Simulation summary

rev-vdW-DF2//r2SCAN+rVV10 run on OH-terminated amorphous SiO₂ (4.1 OH nm⁻²), tricarbonyl(2,3-dimethylbutadiene)ruthenium adsorbed on a full inhibitor layer of trimethoxy(propyl)silane (bound by Si(nPr)(OMe)3 + H* → SiC5H13O2* + CH4O; 2.8 per nm²), simulation cell cross-section 1.45 nm² (remark: not checked against measurements; one patch of a glass that a learned potential made; the slab has a lower form) finished: molecular ΔE_ads (negative for binding) = -0.55 eV
r2SCAN+rVV10 run on bare tungsten(110), tetrakis(dimethylamido)molybdenum adsorbed on a full inhibitor layer of (dimethylamino)trimethylsilane (bound by SiMe3(NMe2) → SiC5H14N* + ½ H2; 2.0 per nm²), simulation cell cross-section 1.48 nm² (remark: not checked against measurements) finished: molecular ΔE_ads (negative for binding) = -0.59 eV